Task: estimate the rev-vdW-DF2//r2SCAN+rVV10 result for the reaction Ru(tmm)(CO)3 → Ru(tmm)(CO)2* + CO* (Ru(tmm)(CO)3 = tricarbonyl(trimethylenemethane)ruthenium) at a full inhibitor layer of acetylacetone (enol) (bound by Hacac → C5H7O2* + ½ H2; 2.7 per nm²), less one molecule per cell, on bare Cu(111) (1.48 nm² cell) (remark: not checked against measurements; an unconfirmed saddle; the inhibitors move aside, over an unknown barrier).
Answer: ΔE‡ shift of the TS level by the inhibitor (inhibited − uninhibited, best site on each) 0.09 eV

Q: What does transition-state theory on optB88-vdW//r2SCAN+rVV10 give for tetrakis(dimethylamido)zirconium adsorbed on a full inhibitor layer of butanethiol (bound by BuSH → C4H9S* + ½ H2; 6.1 per nm²), less one molecule per cell, on pristine W(110) (lateral cell area 1.48 nm², under 10 Pa of gas) (remark: not checked against measurements; the reference layer relaxed to a lower form; with estimated vibrations)?
A: The log10 of the fractional coverage of physisorbed or chemisorbed intact molecules in equilibrium with the gas at 250 °C, not counting reactions is -7.3.